Simulation summary

Pd₅ZnP (P4/mmm, no. 123) was studied in rev-vdW-DF2, where its density of states within about 0.4 eV of the Fermi energy equals 0.483 states/eV per atom.
Within DFT-PBEsol, a substitutional Zr impurity at the La site in La₂FeSnO₆ (R3̄, no. 148) (1/6 substitution) (remark: not the ground state; doubtful: the cell isn't fully relaxed) is found to have a total magnetization of the cell of 13 μB and a largest local magnetic moment (spin contribution) of 3.704 μB.
H substituting for O (site 1 of 2) in Mg2SiO4 (P-3m1) (1 in 24) was studied in optB86b-vdW, where its total magnetization of the cell equals 1 μB and its largest local magnetic moment (spin contribution) equals 0.274 μB.
Within SevenNet-l3i5 (machine-learned potential), Zr₄PdAg (P4/mmm, no. 123) (remark: without LO-TO splitting) is found to have a highest optical phonon frequency at Γ of 184 cm⁻¹.
VSn₃SSe₇ (Pm, no. 6) was studied in rVV10, where its magnetic moment per atom equals 0.1 Bohr magnetons per atom.
The (1 0 0) face of Ba₂MgF₆ (I4/mmm, no. 139) (d_slab = 4.0 Å) was studied in optPBE-vdW, where its electron affinity (EA) equals 2.1 eV.
CaCo₂N₂ (I4/mcm, no. 140) was studied in DFT-PBEsol (remark: doubtful: the cell is unstable against strain in DFT), where its elastic tensor component C11 equals 134.2 GPa, its elastic tensor component C12 equals 493.9 GPa, its elastic tensor component C13 equals 26.82 GPa, its elastic tensor component C33 equals 82.91 GPa and its elastic tensor component C44 equals -2.09 GPa.
Within rMS-RPBEl, a neutral Nb vacancy (3-fold site) in TaNbC2 (P31m) (36-atom cell) is found to have a density of states within about 0.4 eV of the Fermi energy of 0.370 states/eV per atom.
Within HSE12, the (0 1 0) face of Cu₂AsSe₂S (Cmc2₁, no. 36) (d_slab = 11.0 Å) is found to have a vacuum work function of 6.1 eV.
Within DFT-r2SCAN, a substitutional In impurity at the Ge site (site 1 of 2) in LaGe₂TaO₈ (I4̄, no. 82) (1/4 substitution) is found to have a total magnetization of the cell of 1 μB and a largest local magnetic moment (spin contribution) of 0.602 μB.
The (1 0 1) face of Sr₂Ag (I4/mcm, no. 140) (d_slab = 7.9 Å) was studied in DFT-HSE06 (remark: doubtful: it includes the strain energy of another functional's geometry), where its surface energy per unit area equals 0.4 J/m2.
La₂Pd₂Te (P4/mbm, no. 127) was studied in MACE-MPA-0 (machine-learned potential), where its K0 equals 57 GPa.